CdPSbSn (space group No. 9); r2SCAN+rVV10 shifted to the HSE06 gap; theoretical onset–gap separation (E_onset − E_gap) 0.21 eV; direct optical absorption onset E_onset at 10 μm⁻¹ 1.70 eV; direct contribution to the absorption coefficient at 589 nm 34 per μm; ideal solar cell efficiency η (thickness L = 0.5 μm, direct absorption) 16.5 %
HgSe2Zn (space group No. 33); r2SCAN+rVV10 shifted to the HSE06 gap; theoretical onset–gap separation (E_onset − E_gap) 0.05 eV; direct optical absorption onset E_onset at 10 μm⁻¹ 2.61 eV; direct contribution to the absorption coefficient at 589 nm 7.2 per μm; ideal solar cell efficiency η (thickness L = 0.5 μm, direct absorption) 30.7 %
La2MnCdAs2O2 (space group P-4m2); r2SCAN shifted to the HSE06 gap; theoretical onset–gap separation (E_onset − E_gap) 0.11 eV; direct optical absorption onset E_onset at 10 μm⁻¹ 2.34 eV; direct contribution to the absorption coefficient at 589 nm 0.92 per μm; ideal solar cell efficiency η (thickness L = 0.5 μm, direct absorption) 20.3 %
KPd(SO4)2 (space group C2/m); r2SCAN shifted to the HSE06 gap; theoretical onset–gap separation (E_onset − E_gap) 0.52 eV; direct optical absorption onset E_onset at 10 μm⁻¹ 2.83 eV; direct contribution to the absorption coefficient at 589 nm 0.00 per μm; ideal solar cell efficiency η (thickness L = 0.5 μm, direct absorption) 8.1 %